DFT results

one carbon atom introduced into the amorphous MoN structure (in one cell, at the highest saddle of the easiest endless path, with nearby atoms N 1.95, N 1.97, Mo 2.01, Mo 2.10, Mo 2.15 Å away) was studied in DFT (r2SCAN) (remark: a learned potential made the glass), where its imaginary vibrational frequency of C in the fixed host (lowest of three modes) equals 315 cm⁻¹, its vibrational frequency of C in the fixed host (middle of three modes) equals 415 cm⁻¹ and its vibrational frequency of C in the fixed host (highest of three modes) equals 685 cm⁻¹.